Computed values

formula, space group, case, functional, remark, result
AlB5As6, "Amm2, orthorhombic", -, revPBE, doubtful: it includes the strain energy of another functional's geometry, E_form 0.43 eV per atom
HfTi3V2N6, Pmm2, -, GFN1-xTB (tight binding), -, cell volume per atom 8.6 Å³ per atom
TaSnS2, "P6_3/mmc, hexagonal", +1% (0001) biaxial strain, r2SCAN, -, "density of states within about 0.2 eV of the Fermi energy 0.286 states/eV per atom; elastic strain energy 2.598 meV atom⁻¹; average in-plane normal stress (+ tensile, − compressive) 1.959 GPa"
Nb2FePt3, R-3m, -, PBEsol, not the ground state, net magnetization 0.43 μB/atom
CuSb2GaSe5, "P3m1, trigonal", -, PW91, -, density of states within about 0.2 eV of the Fermi energy 0.200 states/eV per atom
In2Al2N3As, Cm, +1.2% uniaxial strain along [010], PBEsol, -, elastic strain energy 0.846 meV atom⁻¹; tension-positive uniaxial stress 1.628 GPa
Ba2SrTi3O9, "P3m1, trigonal", -, MACE-MPA-0 (machine-learned potential), -, cell volume per atom 13.1 Å³ per atom
Cu2CdZrSe4, "I-42m, tetragonal", -, r2SCAN, -, θD from the mean sound velocity 184.5 K